Simulation summary

[ωB97M-V/C-PCM//B3LYP-D4] SiH-CH₂ at a corner of Si₄(CH₂)₆ (other corners bearing H, cluster model of SiC) + HF₂⁻ in water, Si-C bond cleavage, reactants plus 3 explicit H2O, etchant conc. 1 M, direct non-adduct route (remark: this method missed its lab check): reactant-complex free energy at 25 °C, referenced to the free reactants = 35.3 kJ mol⁻¹, ΔGTS (relative to separated reactants, Si-F formation, Si-C cleavage, H transfer, T = 25 °C) = 169.9 kJ mol⁻¹, Gibbs free energy of the product complex relative to the separated reactants at 25 °C = -37.6 kJ mol⁻¹
[LC-ωPBE-D3(BJ)/SMD//B3LYP-D4] the aqueous cleavage of the Ge-Ge bond of GeH3-GeH3 (a cluster model of germanium) by HF with H3O⁺, 3 further explicit waters, etchant at 1 mol/L, its parts already together, direct path with no adduct (remark: this method missed its lab check): reactant-complex free energy at 25 °C, referenced to the free reactants = 29.0 kJ mol⁻¹, Gibbs free energy of the product complex relative to the separated reactants at 25 °C = 21.3 kJ mol⁻¹
[LC-ωPBE-D3(BJ)/SMD//B3LYP-D4] reaction Si(SiH₃)F₂-SiH₃ + F⁻ (Si-Si cleavage, aqueous, Si cluster model), explicit solvation by 4 further H2O, 1 mol dm⁻³ etchant, by an associative mechanism (remark: this method missed its lab check): reactant-complex free energy at 25 °C, referenced to the free reactants = 25.4 kJ mol⁻¹, G(first intermediate, adduct) − G(separated reactants) at 25 °C = -6.5 kJ mol⁻¹, relative free energy of the bond-cleaved second intermediate bearing a new group on its center (25 °C, sum of isolated reactants set to zero) = 68.5 kJ mol⁻¹, G(TS3) − G(separated reactants) at 25 °C for forming the Si–O bond with 2 H transfers = 64.1 kJ mol⁻¹, Gibbs free energy of the product complex relative to the separated reactants at 25 °C = -121.5 kJ mol⁻¹
[ωB97M-V/C-PCM//B3LYP-D4] the aqueous cleavage of the Si-C bond of Si(OH)3-CH3 (a cluster model of a low-k organosilicate) by HF, 6 further explicit waters, etchant at 1 mol/L, associative path (remark: this method missed its lab check): reactant-complex free energy at 25 °C, referenced to the free reactants = 23.6 kJ mol⁻¹, activation free energy ΔG‡ from the isolated reactants to TS1 at 25 °C (H transfer with formation of the Si-F bond) = 85.7 kJ mol⁻¹, Gibbs free energy change for forming the intermediate adduct from the separated reactants at 25 °C = 31.4 kJ mol⁻¹, relative Gibbs energy of TS2 at 25 °C (Si-C cleavage and 3 H transfers, separated reactants = 0) = 174.3 kJ mol⁻¹, Gibbs free energy of the product complex relative to the separated reactants at 25 °C = -91.8 kJ mol⁻¹
[ωB97M-V/SMD//B3LYP-D4] OH⁻/N(CH₃)₄⁺-driven aqueous cleavage of the Si-N bond in the SiO_xN_y model cluster Si(OSiH₃)₂(NH₂)-NHSiH₃, associative mechanism, 3 additional explicit waters, preformed etchant complex at 1 mol/L (remark: this method missed its lab check): reactant-complex free energy at 25 °C, referenced to the free reactants = 31.1 kJ mol⁻¹, ΔG_TS1 relative to the sum of the isolated reactants (Si–O bond making, T = 25 °C) = 43.7 kJ mol⁻¹, Gibbs free energy change for forming the intermediate adduct from the separated reactants at 25 °C = -1.9 kJ mol⁻¹, Gibbs free energy ΔG at 25 °C of the second transition state, involving cleavage of the Si–N bond and 2 hydrogen transfers, referenced to infinitely separated reactants = 32.9 kJ mol⁻¹, Gibbs free energy of the product complex relative to the separated reactants at 25 °C = -41.1 kJ mol⁻¹